{"formula": "α-quartz SiO₂(10-10) surface with vicinal silanols at 7.6 per square nanometre", "case": "surface O atom (bonded to Si; accepting an H bond from N, accepting an H bond from O; 0.4 Å below the adsorbate-free surface's top heavy atom) beside reacted SiMe3(NMe2) (turned into C5H16NSi (with H from the slab, with no bond to the surface)), coverage 0.76 per nm²", "xc": "HSE06 ΔSCF on r2SCAN+rVV10 geometries", "remark": "its lab check passed, but had no case like this; other products may be lower", "O 1s core-level binding energy (CLBE, from the surface's pre-adsorption vacuum level, aligned to one measured peak) [eV]": 536.03, "XPS chemical shift of O 1s from the substrate component [eV]": -2.06}